{"compound": "Ti3Pt2PdZn2Al", "space_group": "Amm2", "method": "DFT-PBEsol", "elastic Debye temperature [K]": 386.1}
{"compound": "Ge2Sn4SiC", "space_group": "Amm2", "method": "r²SCAN+SOC", "density of states within about 0.4 eV of the Fermi level [states/eV per atom]": 0.182}
{"compound": "LaN", "space_group": "F-43m", "method": "PET-MAD-S 1.6 (machine-learned potential)", "mean lattice thermal conductivity at 300 K [W/(m K)]": 54.91, "mean lattice thermal conductivity at 300 K with a single isotope of each element [W/(m K)]": 54.92}
{"compound": "VRuPt2", "space_group": "P4/mmm", "method": "rev-vdW-DF2+SOC", "density of states within about 0.2 eV of the Fermi level [states/eV per atom]": 0.978, "largest spin moment on one atom [μB]": 0.367, "largest orbital moment on one atom, in size [μB]": 0.008}